LAU-framework SiGeO4 with 12 –CF2– linkages; PBE-D3; bulk modulus: 27.9 GPa; static dielectric constant εs: 4.61; calculated density: 2.70 g cm⁻³
TON-SiO2 (10 –CF2– linkers); r2SCAN-D4; bulk modulus: 50.6 GPa; binding energy Eb of adsorbed H2O: 32.3 kJ/mol